DFT results

r2SCAN gives Ba₂GdAlO₅ (No. 11) a theoretical density of 6.10 g/cm3 and a cohesion energy of 6.17 eV/atom.

r2SCAN predicts that Ni12Sn3Te2 (C2/m) has a theoretical density of 9.25 g/cm3, an energy above the lowest-energy combination of other phases of 15 meV per atom, a cohesion energy of 4.27 eV/atom and a N(EF) of 0.35 per eV per atom.

r2SCAN predicts that lanthanum indium oxide (LaInO₃) (No. 74) has a theoretical density of 7.09 g/cm3 and a cohesion energy of 5.74 eV/atom.

r2SCAN gives LaCo3 (R-3m) a theoretical density of 7.41 g/cm3, an energy above the lowest-energy combination of other phases of 280 meV per atom, a cohesion energy of 4.28 eV/atom and a N(EF) of 0.82 per eV per atom.

PBE gives BaCe₄Rh₅ (No. 11) (NSP calculation) a theoretical density of 8.38 g/cm3, a cohesion energy of 5.43 eV/atom and a N(EF) of 1.522 per eV per atom.

r2SCAN+rVV10 gives Rh₈Sn₁₃Te₁₂ (No. 148) a theoretical density of 7.85 g/cm3, an energy above the lowest-energy combination of other phases of 42 meV per atom, a cohesion energy of 4.16 eV/atom and a N(EF) of 0.15 per eV per atom.

r2SCAN gives PbZrF6 (Cmme) a theoretical density of 6.07 g/cm3, an energy above the lowest-energy combination of other phases of -17 meV per atom and a cohesion energy of 5.25 eV/atom. Experiment gives it a density of 5.9 g/cm³.

r2SCAN gives La₇Sn₃C₂ (No. 139) a theoretical density of 6.19 g/cm3, an energy above the lowest-energy combination of other phases of 10 meV per atom, a cohesion energy of 5.04 eV/atom and a N(EF) of 0.51 per eV per atom.

r2SCAN+rVV10 predicts that Al2SeS2 (I41md) has a theoretical density of 2.73 g/cm3, an energy above the lowest-energy combination of other phases of 18 meV per atom and a cohesion energy of 4.42 eV/atom.

r2SCAN predicts that La₄Ru₃Al₅ (No. 38) has a theoretical density of 6.74 g/cm3, a cohesion energy of 4.90 eV/atom and a N(EF) of 0.596 per eV per atom.

r2SCAN predicts that Er₄Ni₂CdSn (No. 140) has a theoretical density of 9.12 g/cm3, an energy above the lowest-energy combination of other phases of 33 meV per atom and a N(EF) of 0.87 per eV per atom.

r2SCAN gives Ca2PBr (I41/amd) a theoretical density of 2.97 g/cm3 and an energy above the lowest-energy combination of other phases of 25 meV per atom.